{"formula": "magnesium beryllium telluride MgBe2Te3", "sg": "Cmc2_1", "xc": "r2SCAN+rVV10", "theoretical density [g cm⁻³]": 4.57, "energy above the convex hull of competing phases [meV per atom]": 33, "cohesive energy per atom [eV per atom]": 3.45}
{"formula": "Rh-Sn compound Rh3Sn4", "sg": "C2/m", "xc": "DFT (r2SCAN)", "theoretical density [g cm⁻³]": 9.29, "energy above the convex hull of competing phases [meV per atom]": 46, "cohesive energy per atom [eV per atom]": 4.57, "DOS(E_F) [per eV per atom]": 0.45}
{"formula": "molybdenum iron silicide Mo2Fe3Si", "sg": "R-3m", "xc": "OFR2", "theoretical density [g cm⁻³]": 8.76, "DOS(E_F) [per eV per atom]": 0.77}
{"formula": "SnHgAg2TeS3", "sg": "Cm", "xc": "r2SCAN+rVV10", "theoretical density [g cm⁻³]": 6.05, "energy above the convex hull of competing phases [meV per atom]": 49, "cohesive energy per atom [eV per atom]": 3.03}
{"formula": "magnesium indium gallium oxide MgInGaO4", "sg": "P4_122", "xc": "DFT (r2SCAN)", "theoretical density [g cm⁻³]": 5.76, "energy above the convex hull of competing phases [meV per atom]": 32, "cohesive energy per atom [eV per atom]": 4.85}
{"formula": "scandium nickel sulfide Sc2NiS", "sg": "R-3m", "xc": "DFT (r2SCAN)", "theoretical density [g cm⁻³]": 4.24, "energy above the convex hull of competing phases [meV per atom]": 175, "cohesive energy per atom [eV per atom]": 5.04, "DOS(E_F) [per eV per atom]": 0.71}
{"formula": "strontium scandium niobium oxide Sr2ScNbO6", "sg": "P2_1/c", "xc": "DFT (r2SCAN)", "theoretical density [g cm⁻³]": 5.19, "energy above the convex hull of competing phases [meV per atom]": -64, "cohesive energy per atom [eV per atom]": 6.53}
{"formula": "In4SeS5", "sg": "Pmmn", "xc": "r2SCAN+rVV10", "theoretical density [g cm⁻³]": 4.77, "energy above the convex hull of competing phases [meV per atom]": 69, "cohesive energy per atom [eV per atom]": 3.54}
{"formula": "MgAg2GeTe4", "sg": "I-42m", "xc": "DFT (r2SCAN)", "theoretical density [g cm⁻³]": 5.34, "energy above the convex hull of competing phases [meV per atom]": 15, "cohesive energy per atom [eV per atom]": 2.87}
{"formula": "FePd15Cu4", "sg": "P4/mmm", "xc": "DFT (r2SCAN)", "theoretical density [g cm⁻³]": 11.15, "energy above the convex hull of competing phases [meV per atom]": 16, "cohesive energy per atom [eV per atom]": 4.17, "DOS(E_F) [per eV per atom]": 0.97}
{"formula": "scandium oxide Sc5O7", "sg": "C2/m", "xc": "DFT (PBEsol)", "theoretical density [g cm⁻³]": 4.34, "energy above the convex hull of competing phases [meV per atom]": 40, "DOS(E_F) [per eV per atom]": 0.11}
{"formula": "CaGeTe2", "sg": "Pm", "xc": "DFT (r2SCAN)", "theoretical density [g cm⁻³]": 4.89, "energy above the convex hull of competing phases [meV per atom]": 46, "cohesive energy per atom [eV per atom]": 3.58}
{"formula": "Sr2Zr7O16", "sg": "R-3", "xc": "DFT (r2SCAN)", "theoretical density [g cm⁻³]": 5.57, "energy above the convex hull of competing phases [meV per atom]": -5, "cohesive energy per atom [eV per atom]": 7.24}
{"formula": "Zr3In", "sg": "P63/mmc", "xc": "DFT (r2SCAN)", "theoretical density [g cm⁻³]": 7.18, "energy above the convex hull of competing phases [meV per atom]": 24, "cohesive energy per atom [eV per atom]": 5.13, "DOS(E_F) [per eV per atom]": 0.66}
{"formula": "Ba4Mo3O10", "sg": "Cmce", "case": "no spin", "xc": "DFT (r2SCAN)", "theoretical density [g cm⁻³]": 6.38, "cohesive energy per atom [eV per atom]": 5.70, "DOS(E_F) [per eV per atom]": 0.888}
{"formula": "CaLaCrTiO6", "sg": "Cm", "xc": "DFT (r2SCAN)", "theoretical density [g cm⁻³]": 5.43, "energy above the convex hull of competing phases [meV per atom]": 5, "cohesive energy per atom [eV per atom]": 6.43}
{"formula": "strontium tin sulfide SrSn3S4", "sg": "R-3m", "xc": "r2SCAN+rVV10", "theoretical density [g cm⁻³]": 4.71, "energy above the convex hull of competing phases [meV per atom]": 103, "cohesive energy per atom [eV per atom]": 3.99}
{"formula": "arsenopyrite-type RuSbTe", "xc": "DFT (r2SCAN)", "theoretical density [g cm⁻³]": 8.70, "energy above the convex hull of competing phases [meV per atom]": 18, "cohesive energy per atom [eV per atom]": 4.06, "observed": "density 8.87 g/cm³ (arsenopyrite type, 298 K, X-ray density)"}
{"formula": "TlSe-type GaInTe2", "xc": "r2SCAN+rVV10", "theoretical density [g cm⁻³]": 6.12, "cohesive energy per atom [eV per atom]": 3.02, "DOS(E_F) [per eV per atom]": 0.05}
{"formula": "Sc2Ge3", "sg": "Immm", "xc": "DFT (r2SCAN)", "theoretical density [g cm⁻³]": 5.41, "energy above the convex hull of competing phases [meV per atom]": 54, "cohesive energy per atom [eV per atom]": 4.60, "DOS(E_F) [per eV per atom]": 0.45}
{"formula": "BeGeP2", "sg": "I-42d", "xc": "DFT (r2SCAN)", "theoretical density [g cm⁻³]": 3.40, "energy above the convex hull of competing phases [meV per atom]": -40, "cohesive energy per atom [eV per atom]": 3.95}
{"formula": "SrAl4O7", "sg": "Pnma", "xc": "DFT (r2SCAN)", "theoretical density [g cm⁻³]": 3.10, "energy above the convex hull of competing phases [meV per atom]": 87, "cohesive energy per atom [eV per atom]": 6.25, "observed": "SrAl4O7 (β, orthorhombic, Cmme): density 4.84 g/cm³ (single crystal, X-ray density, phase prepared at high pressure)"}
{"formula": "AlSiTe", "sg": "R-3m", "xc": "r2SCAN+rVV10", "theoretical density [g cm⁻³]": 3.73, "energy above the convex hull of competing phases [meV per atom]": 0, "cohesive energy per atom [eV per atom]": 3.98}
{"formula": "magnesium iridium oxide MgIrO4", "sg": "P2_1/c", "xc": "DFT (r2SCAN)", "theoretical density [g cm⁻³]": 7.18, "energy above the convex hull of competing phases [meV per atom]": 53, "cohesive energy per atom [eV per atom]": 4.82, "DOS(E_F) [per eV per atom]": 0.10}
{"formula": "calcium zinc oxide CaZn2O3", "sg": "Cmc2_1", "xc": "DFT (r2SCAN)", "theoretical density [g cm⁻³]": 4.54, "energy above the convex hull of competing phases [meV per atom]": 44, "cohesive energy per atom [eV per atom]": 4.36}
{"formula": "Cu-Al compound CuAl", "sg": "Pm-3m", "xc": "DFT (r2SCAN)", "theoretical density [g cm⁻³]": 5.82, "energy above the convex hull of competing phases [meV per atom]": 69, "cohesive energy per atom [eV per atom]": 3.91, "DOS(E_F) [per eV per atom]": 0.26, "observed": "CuAl (η, C2/m): density 5.31 g/cm³"}
{"formula": "Er-Pt compound Er3Pt", "sg": "Pnma", "xc": "DFT (r2SCAN)", "theoretical density [g cm⁻³]": 10.97, "DOS(E_F) [per eV per atom]": 0.92}
{"formula": "rubidium aluminum fluoride Rb2AlF5", "sg": "P4/mmm", "xc": "rev-vdW-DF2", "theoretical density [g cm⁻³]": 3.35, "energy above the convex hull of competing phases [meV per atom]": 4}
{"formula": "vanadium oxide V6O13", "sg": "Cm", "xc": "r2SCAN+U", "theoretical density [g cm⁻³]": 3.92, "energy above the convex hull of competing phases [meV per atom]": -3, "DOS(E_F) [per eV per atom]": 0.06, "observed": "V6O13 (C2/m): density 3.91 g/cm³"}
{"formula": "Hf7SiO16", "sg": "P1", "xc": "DFT (r2SCAN)", "theoretical density [g cm⁻³]": 9.46, "energy above the convex hull of competing phases [meV per atom]": 96, "cohesive energy per atom [eV per atom]": 7.56}
{"formula": "ZnCd2Se2S", "sg": "Cmc2_1", "xc": "DFT (r2SCAN)", "theoretical density [g cm⁻³]": 5.24, "energy above the convex hull of competing phases [meV per atom]": 23, "cohesive energy per atom [eV per atom]": 2.75}
{"formula": "Tc-Co compound Tc3Co", "sg": "P6_3/mmc", "xc": "DFT (r2SCAN)", "theoretical density [g cm⁻³]": 11.14, "energy above the convex hull of competing phases [meV per atom]": -2, "cohesive energy per atom [eV per atom]": 5.88, "DOS(E_F) [per eV per atom]": 0.78}